According to r2SCAN, TlInTi2O7 in C2, no. 5 has an average distance from In to its 6 nearest neighbors of 2.176 Å and an average distance from Tl to its 6 nearest neighbors of 2.268 Å.
According to r2SCAN, InGaV2O8 in C2/m, no. 12 has an average distance from In to its 6 nearest neighbors of 2.170 Å and an average distance from Ga to its 6 nearest neighbors of 1.981 Å.